Calculated properties

T′-La2CuO4 (I4/mmm), +2% biaxial strain in the (001) plane, other dimensions held / DFT-r2SCAN / resistivity from phonons at 300 K (in the basal plane) 37.45 μΩ cm / electron-phonon coupling constant λ 0.283 / electrons' mean free path at 300 K 7.228 nm
WCuNi2 (I-4m2) / DFT-r2SCAN / resistivity from phonons at 300 K (in the basal plane) 28.85 μΩ cm / resistivity from phonons at 300 K (along c) 165.8 μΩ cm / electron-phonon coupling constant λ 0.542 / electrons' mean free path at 300 K 3.505 nm